DFT results

AlAsSi (P3m1, no. 156) by DFT (r2SCAN) -> cell volume per atom 22 A^3/atom
Al10F36MgNiTl2 (111) (P-1, no. 2) by DFT (r2SCAN) -> surface energy γ 0.9 J/m2
FK5Ni2O4 (P4/nmm, no. 129) by r²SCAN+U -> formation energy per atom -1.6 eV atom⁻¹
Mo2Pt (Cmcm), (311) surface by DFT (r2SCAN) -> surface energy γ 2.5 J/m2
SeSiTi (P4/nmm, no. 129), gap: HSE06, wavelength: 365, period: 100, width: 30, height: 150 by an index that was given by hand (remark: with an index that was given by hand) -> wire-grid ER (365 nm) 51.7 dB, TM transmittance of the wire grid at 365 nm 58 %, refractive index n of the film at 365 nm 4.01, imaginary refractive index k of the film at 365 nm 2.25
Bi6Br2LaSr7 (Fm-3m, no. 225) by r²SCAN+rVV10 -> bulk elastic modulus 34 GPa
Cu2GaO4Rh (P-3m1, no. 164) by r²SCAN+U -> cell volume per atom 11 A^3/atom
FeOPrS2 (Pbcm, no. 57), double counting: fixed, bands: pbesol, kelvin: 600, wavelength: 633 by PBEsol+DMFT at 600 K with no U on the anions and a fixed double counting, paramagnetic, from the conductivity under 0.5 eV (remark: as a metal, which may be false) -> effective plasma frequency ω_p from the DMFT optical spectral weight below 0.5 eV 1.76 eV